Computed values

With transition-state theory on rev-vdW-DF2//r²SCAN+rVV10 (no better than guessing on published processes), we obtain for the initial uptake of MoOF4 with no inhibitor on Mo(110) (clean) vs. a-TiO₂ (4.1 OH nm⁻²) (precursor at 10 Pa) (remark: this method missed its lab check on sticking probabilities; first steps on ideal surfaces, not a film's selectivity; one patch of a glass that a learned potential made; this approach missed its lab check on selectivity; uptake on Mo(110) may be too high) a log10 of the uptake rate on Mo(110) over that on TiO2 (250 °C) of 0.5, a log10 of the uptake rate on Mo(110) over that on TiO2 (400 °C) of 1.5 and a log10 of the uptake rate on Mo(110) over that on TiO2 (550 °C) of 2.1.